First-principles data

Task: estimate the r2SCAN shifted to the HSE06 gap result for ErCoH6 (erbium cobalt hydride) (space group #166).
Answer: refractive index at 589 nm (across c) 2.61 and refractive index at 589 nm (along c) 2.73

Q: What does r2SCAN+rVV10 shifted to the HSE06 gap give for Cs4CePm3S8 (space group R-3m)?
A: The refractive index at 589 nm (across c) is 2.09 and the refractive index at 589 nm (along c) is 2.02.

Q: What does r2SCAN+rVV10 shifted to the HSE06 gap give for C13H12N2O3 (space group P-1)?
A: The refractive index at 589 nm (at 35° from b) is 1.71, the refractive index at 589 nm (at 55° from a) is 1.75 and the refractive index at 589 nm (at 29° from c) is 1.98.

Task: estimate the r2SCAN+rVV10 shifted to the HSE06 gap result for C5H9LuN2O8 (space group #20).
Answer: refractive index at 589 nm (along a) 1.63, refractive index at 589 nm (along b) 1.65 and refractive index at 589 nm (along c) 1.59

Q: What does r2SCAN shifted to the HSE06 gap give for Ag2PbF4 (silver lead fluoride) (space group #141)?
A: The refractive index at 589 nm (across c) is 1.85 and the refractive index at 589 nm (along c) is 1.89.

Task: estimate the r2SCAN+U shifted to the HSE06 gap result for NbV2O6 (niobium vanadium oxide) (space group #1).
Answer: refractive index at 589 nm (at 59° from b) 2.37, refractive index at 589 nm (at 29° from c) 2.52 and refractive index at 589 nm (at 51° from a) 2.73

Task: estimate the r2SCAN+U+rVV10 shifted to the HSE06 gap result for NiRb4SbCl12 (space group #65).
Answer: refractive index at 589 nm (along a) 1.17, refractive index at 589 nm (along b) 1.62 and refractive index at 589 nm (along c) 1.91

Q: What does r2SCAN+rVV10 shifted to the HSE06 gap give for Cs2Sc2USe6 (space group C2/m)?
A: The refractive index at 589 nm (perpendicular to the ab plane) is 2.19, the refractive index at 589 nm (at 18° from b) is 2.42 and the refractive index at 589 nm (at 18° from a) is 2.43.